{"compound": "ScGaYAlN4", "space_group": "Pm", "method": "DFT-PBEsol", "relative permittivity εr (electronic contribution, averaged over directions)": 6.355, "orientationally averaged refractive index in the long-wavelength limit": 2.521}